Computed values

1. BeTe in #136, S dopant on a Te site, 1 in 16: PBEsol+D3 (remark: doubtful: it includes the strain energy of another functional's geometry) energy of substitution -1.27 eV
2. ordered Hf$_2$Se$_{0.5}$S$_{0.5}$ in #187, Mo dopant on a Hf site (3-fold site), 1 in 16: LDA (remark: doubtful: it includes the strain energy of another functional's geometry) energy of substitution 1.96 eV
3. Sr2Au4CuSi3 in P-4m2, Ag substituting for Au (site 2 of 3), 1 in 12: OFR2 (remark: doubtful: it includes the strain energy of another functional's geometry) energy of substitution 0.46 eV
4. Sr$_4$Bi$_2$Sb in #122: PBEsol electronic DOS in a window of about ±0.4 eV centered on the Fermi energy 0.710 states/eV per atom
5. NiAs-type PtSn in #194, Ge dopant on a Sn site, 12.5% Ge: r²SCAN cell length a 4.097 angstrom, unit-cell edge length c 5.464 angstrom, ⟨d⟩ from the doped site to its 6 NNs 2.647 angstrom, volume change per atom -2.059 %
6. In$_4$AlGa$_3$N$_2$As$_6$ in #8: PBEsol formation energy from the elements -0.18 eV/atom
7. CrNbCN in P4/mmm, neutral C vacancy, 32-atom cell: PBEsol+DMFT largest screened d-shell local moment in the paramagnetic phase 2.409 Bohr magnetons, maximum equal-time d-shell moment 2.839 Bohr magnetons
8. LaAu$_2$(110) in #74, 7.8 Å film: HSE06 workfunction 3.34 eV
9. V2IrC in R3m, (11-20) surface, 7.1 Å film: HSEsol electronic DOS in a window of about ±0.2 eV centered on the Fermi energy 0.546 states/eV per atom
10. β-As$_2$Te$_3$, S dopant on an As site, 1 in 14: HSE06+D3(BJ) (remark: doubtful: it includes the strain energy of another functional's geometry) energy of substitution 0.83 eV
11. NbRu$_3$Co$_2$Al$_4$ in #99, neutral Ru-site vacancy (next to 8 Al, 2 Co and 4 Ru), 40-atom cell: r2SCAN+rVV10 electronic DOS in a window of about ±0.4 eV centered on the Fermi energy 0.515 states/eV per atom
12. BaPdS2 in Cmcm: HSE06 formation energy from the elements -1.44 eV/atom
13. UV$_2$ in #227, Lu dopant on a U site, 1 in 8: PET-OMat-S (machine-learned potential) energy of substitution 0.48 eV
14. AuAg5Zn6 in Cmmm, (010) surface, 13.1 Å film: PBEsol workfunction 4.67 eV
15. chalcopyrite ZnSiSb$_2$(110), 6.4 Å film: PET-OMAD-S (machine-learned potential) surface energy per unit area 0.60 J/m2
16. Al5P4As in Cm: PBEsol polycrystalline longitudinal sound velocity 7.347 km/s, transverse elastic wave velocity in the polycrystal 4.094 km/s, Debye characteristic temperature from elastic data 492.6 K
17. MgRh$_3$In$_2$ in #164: MS-PBEl electronic DOS in a window of about ±0.2 eV centered on the Fermi energy 0.251 states/eV per atom
18. ZrSnO$_4$(100) in #119, 7.9 Å film: PBEsol EA 4.25 eV
19. GdFe$_2$ in #227: PBEsol+DMFT largest screened d-shell local moment in the paramagnetic phase 1.186 Bohr magnetons, maximum equal-time d-shell moment 2.102 Bohr magnetons
20. RhClI$_2$ in #12: PET-MAD-S 1.6+D3(BJ) (machine-learned potential) bulk modulus K 23 GPa
21. HfZr$_3$SeTe$_7$ in #6: HSE06+D3(BJ) electronic DOS in a window of about ±0.4 eV centered on the Fermi energy 0.137 states/eV per atom
22. MgBeZn2O4 in I-42m, neutral Zn vacancy, 40-atom cell: rMS-RPBEl net spin magnetisation per cell 2 Bohr magnetons, maximum spin magnetic moment on a single atom 0.301 Bohr magnetons
23. Ga$_2$O$_3$ in #160, neutral O-site vacancy (site 3 of 3), 35-atom cell, Ga-rich: PBEsol formation enthalpy 1.78 eV
24. Cs$_2$Se(010) in #43, 4.8 Å film: PBEsol average distance from each atom to its closest neighbor 3.498 angstrom, film thickness (nucleus to nucleus) 2.621 angstrom, min. internuclear distance 3.498 angstrom